Calculated properties

When a C atom (in C2H6In; bonded to 3 H and In; one of 2 alike) of the adsorbed product of the step InMe3 → InMe2* + Me* on p(2×1)-O/W(110) (0.5 ML, threefold hollow) (surface concentration Γ = 0.88 nm⁻²) is calculated with PBEsol ΔSCF on r2SCAN+rVV10 geometries (remark: its lab check passed, but had no case like this; the product may have lower forms), the binding energy of the C 1s photoemission line (zero at the Fermi level, calibrated using one measured line) is 283.26 eV.
We ran r2SCAN ΔSCF on r2SCAN+rVV10 geometries on a C atom (in CH3; bonded to 3 H, and to 3 Rh of the surface) of the adsorbed product of the step Pt(MeCp)Me3 → Pt(MeCp)Me2* + Me* on clean Rh(111) (surface concentration Γ = 1.01 nm⁻²) (remark: its lab check passed, but had no case like this; the product may have lower forms) and found that its binding energy of the C 1s photoemission line (zero at the Fermi level, calibrated using one measured line) is 284.01 eV.